Calculated properties

Formula  Space group  Case  Functional  Remark  Result
cubic silicon  Fd-3m  (111) cleavage with Al replacing Si atoms at the fracture plane, 1.95 Al atoms/nm² (1 per 4 primitive surface cells), charge-neutral supercell, cleaved between atomic layers 2.36 Å apart, Al on the relaxed cleavage surface  r²SCAN  may depend on the slab's thickness; may be a surface state  ionization potential (IP) of the highest occupied state for the Al-decorated surface 4.68 eV
amorphous MoO3 with 4.1 OH per nm² (a model of molybdenum's native oxide)  -  dichlorobis(cyclopentadienyl)hafnium adsorbed, 1.46 nm² cell, gas at 10 Pa  transition-state theory on r²SCAN+rVV10  not checked against measurements; one patch of a glass that a learned potential made  log10 of the equilibrium fractional coverage by the intact molecule at 250 °C, ignoring reactions -5.3
the reaction Ti(N(CH3)2)2* → Ti(N(CH3)2)* + N(CH3)2* on Si/Ti-terminated Ti5Si3(0001)  -  -  RPBE//rev-vdW-DF2  its magnetic state may differ from rev-vdW-DF2's; the program warned about an electronic state  forward barrier Ea,fwd, referenced to the adsorbed reactant 0.52 eV
clean C54-TiSi₂(001)  -  reaction C4H7O* → C3H7* + CO* at a full inhibitor layer of butanal (bound by butanal → C4H7O* + H*; 3.8 per nm²), 1.57 nm² supercell  rev-vdW-DF2//r²SCAN+rVV10  r2SCAN+rVV10 missed its lab check on layers' densities and losses; the products may lie far above their lowest places; the slab has a lower form  ΔEr (products adsorbed on the surface) 1.30 eV
gas-phase dissociation Zr(NH2)(NMe2)2⁻ → Zr(NH2)(NMe2) + NMe2⁻  -  -  ωB97M-V//ωB97X-D3(BJ)  not checked against measurements; a ground state's spin is unsure; spin-contaminated  energy of dissociation at 0 K 3.55 eV
the aqueous equilibrium [Ni(C2H4NO2)(H2O)4]⁺ ⇌ [Ni(C2H4NO2)(OH)(H2O)3] + H⁺  -  ligand, in any protonation state: glycinate  r²SCAN-D4/SMD//B3LYP-D4 with 12 explicit outer waters  the same calculation in ωB97M-V/SMD missed its lab check; the method's mean absolute error on like measurements is 2.6 log units  negative base-10 logarithm of the acid dissociation constant at 25 °C 7.6
amorphous InGaZnO4 of low density (4.75 g/cm³)  -  Zn atom (neighbours O at 1.89, 1.92, 1.99 and 2.14 Å; nearest metal Zn at 2.73 Å; 2.5 Å from the defect) at an O vacancy holding two H (charge +1; as two H on metals; the missing O was bonded to 1 In and 3 Zn; nearest metals Zn at 1.8 Å, In at 2.0 Å, Zn at 2.1 Å, Zn at 3.0 Å and Zn at 3.1 Å)  HSE06 on r²SCAN geometries  a learned potential made the glass; the structure isn't a minimum in HSE06; this form is never the stable one in HSE06  s-projected atomic spin population (PAW sphere) -0.002 electrons; np↑ − np↓ within the atomic PAW sphere -0.003 electrons; net spin of d character in the atom's projector augmented-wave sphere 0.004 electrons
free-standing rutile (P42/mnm) GeO₂(101) slab with 6 cation layers  -  εxx = εyy = +2%, clean slab  PBEsol on r²SCAN+rVV10 geometries  not checked against measurements  surface energy per unit area (mean of both faces, relative to the equally strained crystal) 1.39 J/m2; energy relative to the bulk rutile (P42/mnm) phase without strain 362.0 meV per cation; energy of the equally strained crystal that it was cut from relative to the bulk rutile (P42/mnm) phase without strain 13.1 meV per cation; absolute value of the vacuum-level discontinuity across the film 0.00 eV
reaction AlH3(N(CH3)3)* → AlH2(N(CH3)3)* + H* on Al-terminated θ-CuAl2(001) precovered with 1.1 acac per nm²  -  1.83 nm² cell, acac: acetylacetonate  r²SCAN+rVV10//rev-vdW-DF2  the same calculation in rev-vdW-DF2 missed its lab check on clean surfaces' barriers; the clean surface's cell may differ in width  change in transition-state energy from the clean surface, with both energies relative to the gas 0.02 eV
cubic rhodium aluminide  Pm-3m  Cᵢ, C in its ground-state site, adjacent to 2 Al and 4 Rh, diamond as the carbon reference state  r²SCAN+rVV10 on rescaled r²SCAN geometries  not checked against measurements  E_sol (no ZPE) 4.55 eV
CH₃N(CH₃)CH₂C(CH₃)O adsorbed on the Ni/Si-terminated NiSi(111) surface  -  -  optB88-vdW//rev-vdW-DF2  the same calculation in rev-vdW-DF2 missed its lab check on binding energies  harmonic Gibbs free energy of adsorption at 10 Pa and 200 °C -1.10 eV; harmonic Gibbs free energy of adsorption at 10 Pa and 300 °C -0.76 eV; harmonic Gibbs free energy of adsorption at 10 Pa and 400 °C -0.42 eV
reaction Al(C₂H₅)₂* + RuF₅* → Al(C₂H₅)₂F* + RuF₄* on the Al-terminated RuAl(100) surface  -  -  r²SCAN+rVV10//rev-vdW-DF2  this method puts whole depositions too far uphill  reaction energy at infinite separation of the adsorbed species -2.80 eV